amorphous Al2O3 with 7.2 OH groups/nm², F atom (bonded to Al of the surface) of reacted SF4 (split into F2OS (with O from the slab, with no bond to the surface), HF (with H from the slab, with no bond to the surface) and F (on Al)), surface concentration Γ = 0.90 nm⁻² by HSE06 ΔSCF on r2SCAN+rVV10 geometries (remark: its lab check passed, but had no case like this; one small patch, and a learned potential made the glass; the surface is metastable, as it has a lower form; other products may be lower) => F 1s core-level binding energy (CLBE, from the surface's pre-adsorption vacuum level, aligned to one measured peak) 689.97 eV